compound & space group & system & method & remark & spin polarisation near the Fermi level [%] \\
\hline
Ti2CrRh2CoAl2 & P-4m2 & Ru substituting for Rh (site 1 of 2), 1 in 8 & HSE06 hybrid DFT & doubtful: the average over energy may be far from the value at the Fermi level itself, and can even change the other way & 87.15 \\